I4/mmm Hf3Te2(001) on P42/nmc HfO2(001)
functional: r2SCAN+rVV10
remark: this method failed a lab check: work of separation
work of separation per unit area: 0.52 J/m2

P63mc BeO(10-10) on P-3m1 Ag2BaS2(10-11)
functional: r2SCAN+rVV10
work of separation per unit area: 0.61 J/m2
shortest interfacial contact distance: 2.48 Å
interfacial dipole energy: 0.37 eV